* BeZnSe2 in Cm, -0.8% uniaxial strain along [010]: HSE06 hybrid DFT average volume per atom 19.8 Å³ per atom
* Ba8Sn3GeP8 in P1, triclinic, (001) plane strained biaxially by -2.4%: HSEsol calculated direct band gap 0.779 eV
* Rb2KNb3O9 in P3m1, trigonal, external pressure of 3 GPa: HSE06 hybrid DFT a 5.684 Å, unit-cell parameter c 6.993 Å, calculated density 5.370 g/cm^3, mean nearest-neighbour distance 2.053 Å, shortest center-to-vertex distance in the Nb coordination polyhedron 1.871 Å, maximum first-shell bond length around niobium 1.875 Å
* pyrite-type SiP2: HSE06 hybrid DFT (remark: doubtful: it includes the strain energy of another functional's geometry) heat of formation -0.14 eV atom⁻¹
* Cd2ZnSe2Te in I-4m2, tetragonal: r2SCAN meta-GGA B0 51 GPa
* La5Ag4Al in P4/mmm: PET-OMAD-S (machine-learned potential) heat of formation -0.35 eV atom⁻¹
* Hg2Mn2STe3 in Pmmm, orthorhombic: GAM magnetic moment per atom 1.23 μ_B/atom
* Ca2ScBiO6 in Fm-3m, cubic: SevenNet-0 (machine-learned potential) heat of formation -2.29 eV atom⁻¹
* La2Rh2PdSn3 in Amm2, orthorhombic, (001) plane strained biaxially by -1%: DFT (PBEsol) average volume per atom 22.6 Å³ per atom
* HfZrCu2Ga2 in P-6m2, hexagonal, 75% unlike-species pairs, P-6m2 ordering: DFT (PBEsol) average volume per atom 15.9 Å³ per atom
* VRhAu in I4mm, tetragonal, cell parameters taken from NbRhAu: r2SCAN meta-GGA DOS near EF (about ±0.2 eV) 0.606 states/eV per atom, avg. Fermi velocity vF 2.882 10⁵ m/s, spin polarization near EF 34.02 %, largest local spin magnetic moment μ_spin 1.053 μ_B
* Au2PBi in I-42d, tetragonal: HSE06 hybrid DFT calculated VBM–CBM gap 0.00 eV